Simulation summary

formula & symmetry & system & theory & remark & Eem^vert (e⁻ capture, initial q = +4) [eV] \\
\hline
monoclinic HfO2 & P21/c & N on O's site, on the O site with 3 Hf neighbours at a mean 2.08 Å, net spin 1 μB at charge +4 and 0 μB at charge +3, in a metastable form at charge +3 & r2SCAN & it has rearranged away from the named sites; one charge is never the lowest (negative U); such energies were too low in their lab check & 2.05 \\